DFT results

We ran r²SCAN on ordered LaZnAl0.75In0.25 [Pm] and found that its polycrystalline transverse sound velocity is 2.605 km s⁻¹ and its Debye temperature from elastic constants is 298.5 K.

We ran PET-OMAD-S (machine-learned potential) on BaSrCaLaTe4 [P2/m] and found that its polycrystalline transverse sound velocity is 1.868 km s⁻¹ and its Debye temperature from elastic constants is 189.6 K.

When SnCu2Te2S [Cc] is calculated with SevenNet-0 (machine-learned potential), the polycrystalline transverse sound velocity is 1.309 km s⁻¹ and the Debye temperature from elastic constants is 148.6 K.

We ran EAM (force field) on Ni6PtCo4Fe [Immm] and found that its polycrystalline transverse sound velocity is 2.550 km s⁻¹ and its Debye temperature from elastic constants is 381.1 K.

When ordered Zr1.5Ti1.5Sn [Pm] is calculated with PET-OMAD-S (machine-learned potential), the polycrystalline transverse sound velocity is 2.565 km s⁻¹ and the Debye temperature from elastic constants is 316.8 K.

We ran MACE-MPA-0 (machine-learned potential) on Ru2OsFeTa12 [Cm] and found that its polycrystalline transverse sound velocity is 2.212 km s⁻¹ and its Debye temperature from elastic constants is 289.1 K.

When In6PAs5 [Cm] is calculated with GFN1-xTB (tight binding), the polycrystalline transverse sound velocity is 1.566 km s⁻¹ and the Debye temperature from elastic constants is 173.9 K.

We ran PET-OMAD-S (machine-learned potential) on Cs4Ca2Cl4IBr3 [Amm2] and found that its polycrystalline transverse sound velocity is 1.466 km s⁻¹ and its Debye temperature from elastic constants is 146.3 K.